{"compound": "WNbTa", "space_group": "Fmm2", "method": "r2SCAN, from the optical spectrum", "conduction-electron plasma energy [eV]": 7.62}
{"compound": "RuGdSb2", "space_group": "P4/nmm", "method": "DFT (r2SCAN)", "magnetic moment per atom [μB/atom]": 0.00}
{"compound": "NiBF5", "space_group": "C2/c", "system": "(110) face", "method": "DFT (r2SCAN)", "E_vac − E_VBM [eV]": 8.58}
{"compound": "PbSc", "space_group": "I41/amd", "method": "DFT (r2SCAN)", "modulus of elasticity in shear [GPa]": 43, "elastic modulus [GPa]": 107}
{"compound": "MgCa2O3", "space_group": "P-3m1", "method": "r2SCAN0", "E_f [eV per atom]": -3.06}
{"compound": "W2ScKO8", "space_group": "P-3m1", "method": "hybrid DFT (HSE06)", "calculated Eg [eV]": 5.75}
{"compound": "Cs2ZrB2O6", "space_group": "R-3m", "method": "optB86b-vdW", "E_f [eV per atom]": -2.74}
{"compound": "Ga2Cu2TeS3", "space_group": "C2", "method": "r2SCAN+rVV10", "modulus of elasticity in shear [GPa]": 35, "elastic modulus [GPa]": 92}
{"compound": "Zr2CrO6", "space_group": "P-1", "method": "r2SCAN+U", "ρ_calc [g cm⁻³]": 5.65, "ΔE vs. competing phases [meV atom⁻¹]": 140}
{"compound": "CdHg2S3", "space_group": "Cc", "method": "DFT (r2SCAN)", "r2SCAN-BTE phonon thermal conductivity at 300 K, maximised over all directions [W/(m K)]": 0.67}
{"compound": "GaZnON", "space_group": "Pca21", "method": "hybrid DFT (HSE06)", "volume [Å3/atom]": 11.7}
{"compound": "InMg2CuS4", "space_group": "I-42m", "method": "DFT (r2SCAN)", "r2SCAN-BTE phonon thermal conductivity at 300 K, maximised over all directions [W/(m K)]": 8.88, "increase in κL from natural abundance to isotopically pure at 300 K in r2SCAN [%]": 0.83}
{"compound": "GaY3O6", "space_group": "Cmc21", "method": "G₀W₀@r2SCAN", "calculated Eg,dir − Eg (G0W0, no excitonic effects) [eV]": 0.16}
{"compound": "Al2GaN3", "space_group": "Cm", "method": "Boltzmann equation in r2SCAN", "average κL at 300 K (BTE, r2SCAN) [W/(m K)]": 129.20, "smallest eigenvalue of the κL tensor at 300 K (r2SCAN-BTE) [W/(m K)]": 105.80, "r2SCAN Boltzmann-transport lattice thermal conductivity anisotropy (highest/lowest direction) at 300 K": 1.47, "average phonon broadening relative to mode frequency at 300 K from the BTE with the r2SCAN functional [%]": 0.27, "r2SCAN BTE coherent share of κ_lat at 300 K [%]": 0.10}
{"compound": "double perovskite TiMnLa2O6", "method": "r2SCAN+U", "remark": "without scattering by spins", "κL along a at 300 K (BTE, r2SCAN+U) [W/(m K)]": 3.75, "r2SCAN+U phonon thermal conductivity in the b direction at 300 K from the Boltzmann transport equation [W/(m K)]": 2.82, "r²SCAN+U Boltzmann transport lattice thermal conductivity κ_lat along [001] at 300 K [W/(m K)]": 3.85, "lattice thermal conductivity along the most conductive direction at 300 K (BTE, r2SCAN+U) [W/(m K)]": 3.86, "average κL at 300 K without isotope scattering (r2SCAN+U, phonon BTE) [W/(m K)]": 3.44}
{"compound": "BaCu2O2", "space_group": "I41/amd", "method": "hybrid DFT (HSE06)", "300 K lattice thermal conductivity (LTC) along a from the Peierls–Boltzmann equation using HSE06 [W/(m K)]": 2.85, "HSE06-BTE κl ∥ b at 300 K [W/(m K)]": 2.85, "lattice thermal conductivity along the c axis at 300 K (BTE, HSE06) [W/(m K)]": 1.84, "thermal-conductivity-weighted median phonon mean free path at 300 K from HSE06 BTE calculations [nm]": 9.4, "orientation-averaged phonon thermal conductivity at 300 K excluding phonon-isotope scattering (BTE with the HSE06 hybrid functional) [W/(m K)]": 2.53, "relative contribution of four-phonon processes to the scattering of heat-carrying modes at 300 K, from the Boltzmann transport equation with HSE06 [%]": 17.1}
{"compound": "AgYSb2", "space_group": "P4/nmm", "system": "(112) face", "method": "DFT (r2SCAN)", "work function φ [eV]": 4.51}
{"compound": "TaO5P", "space_group": "Pnma", "method": "DFT (r2SCAN)", "modulus of elasticity in shear [GPa]": 65, "elastic modulus [GPa]": 172}
{"compound": "VCuAgO4", "space_group": "Pnma", "system": "(010) face", "method": "DFT (r2SCAN)", "surface energy σ [J m-2]": 0.54}
{"compound": "TaLaON2", "space_group": "Fmmm", "method": "DFT (r2SCAN)", "calculated Eg [eV]": 1.00, "observed": "TaLaON2 (perovskite): optical gap 2.0 eV (powder, 298 K, diffuse reflectance onset)"}
{"compound": "SnIn2Sr2S7", "space_group": "P21/m", "method": "r2SCAN+rVV10", "phononic thermal conductivity κph parallel to the crystallographic a axis at 300 K from the BTE at the r2SCAN level [W/(m K)]": 1.80, "r2SCAN lattice thermal conductivity κL in the b direction at 300 K from the phonon Boltzmann equation [W/(m K)]": 3.34, "c-axis lattice thermal conductivity at 300 K from the Boltzmann transport equation with r2SCAN [W/(m K)]": 1.56, "r2SCAN BTE mean free path Λ50 at 50% thermal conductivity accumulation at 300 K [nm]": 30.7, "average lattice thermal conductivity κL at 300 K without isotope scattering (Boltzmann transport equation, r2SCAN) [W/(m K)]": 2.22, "Γ_4ph/Γ_total of heat-carrying phonons at 300 K (r2SCAN, BTE) [%]": 5.9}
{"compound": "Mo3GdBaKO12", "space_group": "C2", "method": "r2SCAN+U", "ρ_calc [g cm⁻³]": 4.96, "ΔE vs. competing phases [meV atom⁻¹]": -3}
{"compound": "OsZr3", "space_group": "I-42m", "system": "(210) face", "method": "DFT (r2SCAN)", "surface energy σ [J m-2]": 1.81}
{"compound": "Cs2HgAsI6", "space_group": "Fm-3m", "system": "(210) surface", "method": "r2SCAN+rVV10", "work function φ [eV]": 4.74}